tetragonal Ag2AlBSe4 (I-4) was studied in r²SCAN+rVV10, where its average volume per atom equals 21.5 A^3/atom.
Within r²SCAN+rVV10, cubic Ti3Mn (Fm-3m) is found to have a highest magnetic moment on any atom of 3.32 Bohr magnetons, a saturation magnetisation μ_0M_s of 0.23 T and a modulus of the electron spin polarization P(EF) of 74 %.
Within DFT-HSE06, orthorhombic Mg3Se2S (Cmc21) is found to have a formation energy from the elements of -1.47 eV/atom.
cubic Ba3Ta4O12 (Im-3m) was studied in DFT-r2SCAN, where its theoretical density equals 8.33 g/cm3, its E_hull (compound itself excluded from the hull) equals 26 meV/atom, its cohesive energy Ec equals 7.00 eV/atom and its density of states at the Fermi level equals 0.18 per eV per atom.
cubic ordered In0.125Al0.875As (F-43m) was studied in r²SCAN+rVV10, where its r2SCAN Boltzmann-transport lattice thermal conductivity κl along the best-conducting direction at room temperature equals 35.88 W/m·K and its relative increase in κph at room temperature with all elements monoisotopic (r²SCAN including dispersion forces) equals 0.23 %.
Be2Si2AsP3 (C2) was studied in a model fitted to full electron-phonon transport (PBEsol, on bands fitted to HSE06's), where its n-type PF_max (averaged over directions, model fitted to full electron-phonon matrix elements) equals 20 μW/(cm K²).
cryolite-type sodium hexafluoroindate was studied in DFT-r2SCAN, where its net magnetization equals 0.00 μB per atom.
MgCd3S4 (P-43m) was studied in HSE06 with spin-orbit coupling, where its difference between the direct and fundamental band gaps (HSE06+SOC) equals 0.00 eV and its SOC-induced band gap narrowing (HSE06) equals 0.03 eV.
Within DFT-HSE06, monoclinic Na3Co2SbO6 (C2/m) is found to have a theoretical density of 5.04 g/cm3 and an E_hull (compound itself excluded from the hull) of -36 meV/atom.
Within DFT-r2SCAN, a (20-21)-oriented surface of vanadium aluminum carbide MAX phase (P63/mmc) is found to have a surface energy per unit area of 2.44 J m-2.
Within G0W0@r²SCAN, orthorhombic Ba2Bi3 (Immm) is found to have a reduction in band dispersion at EF by G₀W₀ corrections to r²SCAN of -4 %, a width of the occupied bands in r²SCAN-based single-shot GW of 4.09 eV and a Fermi-level renormalisation factor Z from single-shot GW on r²SCAN of 0.70.
Within DFT-r2SCAN, ZrNi2Zn3 (Imm2) is found to have an average volume per atom of 13.8 A^3/atom.